DFT results

trigonal Zr$_2$Pd$_4$ZnAl (P$\bar{3}$m1)
functional: DFT (LDA)
calculated band gap E$_g$: 0.0 eV

orthorhombic Ni$_2$Pd$_7$ (Fmmm)
functional: MACE-MPA-0 (machine-learned potential)
bulk modulus: 159 GPa

tetragonal ordered AlP$_{0.5}$As$_{0.5}$ (P$\bar{4}$m2), -1% biaxial strain in the (110) plane
functional: r2SCAN0
calculated direct gap E$_g$,dir: 2.957 eV

tetragonal magnesium indium selenide (I$\bar{4}$2m), +1.6% biaxial strain in the (110) plane
functional: DFT-PBEsol
strain-induced change in total energy: 2.891 meV per atom
average in-plane stress (σ$_{xx}$ + σ$_{yy}$)/2 (tensile > 0): 1.019 GPa

BaPtTe (I41md)
functional: DFT (r2SCAN)
lowest zone-center optical phonon frequency (negative if imaginary): 38.08 1/cm

Ti2VAlN2 (Imm2)
functional: PET-OMat-S (machine-learned potential)
shear modulus (VRH average): 72.86 GPa
modulus of elasticity (Hill average): 190.5 GPa
isotropic Poisson ratio (VRH): 0.307
polycrystalline longitudinal elastic wave velocity v$_l$: 7.455 km s⁻¹
S-wave velocity of the polycrystalline material: 3.931 km s⁻¹
Debye temperature derived from elastic moduli: 574.1 K

tetragonal ScTiCu$_4$GaAl (P4/mmm)
functional: DFT-PBEsol
second-order elastic constant C$_{33}$: 177.7 GPa
second-order elastic constant C$_{44}$: 91.47 GPa
isotropic Poisson ratio (VRH): 0.304
polycrystalline longitudinal elastic wave velocity v$_l$: 5.638 km s⁻¹
S-wave velocity of the polycrystalline material: 2.994 km s⁻¹
Debye temperature derived from elastic moduli: 416.5 K

tetragonal SrAg$_2$GeP (I4mm)
functional: DFT-PBEsol
V/N: 20 Å³/atom